Within PBEsol, a (111)-oriented surface of Ni3FeGe4 (Pm) is found to have a surface energy σ of 1.67 J/m². Within r2SCAN, the (113) surface of LiLa2Rh4As3 (P-4m2) is found to have a surface energy σ of 1.15 J/m². Within r2SCAN, a (10-11)-oriented surface of InMg3N3 (R3m) is found to have a surface energy σ of 1.29 J/m². The (11-2) surface of Pb3Os2O8 (P2/m) was studied in r2SCAN (remark: perhaps lowered by a distortion), where its surface energy σ equals 0.32 J/m². Within PBEsol, the (100) surface of antiperovskite MgCo3C (Pm-3m) is found to have a surface energy σ of 2.29 J/m². Within r2SCAN, a (10-13)-oriented surface of BaCO3 (P-6c2) is found to have a surface energy σ of 0.21 J/m². A (0001)-oriented surface of AlNaGe2Se2 (R3m) was studied in r2SCAN+rVV10, where its surface energy σ equals 0.20 J/m². A (10-14)-oriented surface of IrNiBaRbO6 (R-3m) was studied in r2SCAN, where its surface energy σ equals 0.70 J/m². Within r2SCAN+U, a (010)-oriented surface of IrNiSr2O6 (P21/c) is found to have a surface energy σ of 1.21 J/m². A (120)-oriented surface of Ti3BO (Pnma) was studied in r2SCAN, where its surface energy σ equals 2.58 J/m². A (210)-oriented surface of cubic BiBaO3 (Fm-3m) was studied in r2SCAN (remark: perhaps lowered by a distortion), where its surface energy σ equals 0.66 J/m². A (11-2)-oriented surface of CdNa4O3 (Cc) was studied in r2SCAN+rVV10 (remark: may be polar), where its surface energy σ equals 0.73 J/m².